Ni4Pt5 (C2/m, No. 12) | r²SCAN | computed band gap with spin-orbit coupling 0.00 eV
Ag2MgY3 (P4/mmm, No. 123) | r²SCAN | width of hyperbolic range 0.00 eV | mean interband ε2 from 800 to 2500 nm 30